We ran r2SCAN+rVV10 on WCa4Sb4O13 [P4/m] and found that its net magnetization is 0.00 μ_B/atom.

We ran r2SCAN meta-GGA on TiScC [Pmmn] and found that its net magnetization is 0.00 μ_B/atom.

We ran r2SCAN meta-GGA on zinc cyanamide (ZnCN2) [I-4m2] and found that its net magnetization is 0.00 μ_B/atom.

We ran r2SCAN meta-GGA on IrCo2Cu3O6 [C2/m] and found that its net magnetization is 0.00 μ_B/atom.

We ran r2SCANh on Cu2SrSi2 [I4/mmm] and found that its net magnetization is 0.00 μ_B/atom.

We ran r2SCANh on RhAg7P8N16 [P2] (remark: the magnetic order is undecided) and found that its net magnetization is 0.00 μ_B/atom.

We ran r2SCAN+D4 on CdBiO2Br [P2_1/m] and found that its net magnetization is 0.00 μ_B/atom.

We ran r2SCAN meta-GGA on GaCo3Sc2 [P6_3/mmc] and found that its net magnetization is 0.62 μ_B/atom.

When Cu3AgI4 [I-42m] is calculated with r2SCAN meta-GGA, the net magnetization is 0.00 μ_B/atom.

We ran r2SCAN meta-GGA on Mg2Li2O3 [R-3m] and found that its net magnetization is 0.00 μ_B/atom.

We ran r2SCAN+U on calcium titanate (CaTiO3) [R-3c] and found that its net magnetization is 0.00 μ_B/atom.

We ran r2SCAN+rVV10 on HfP2O7 [P21/c] and found that its net magnetization is 0.00 μ_B/atom.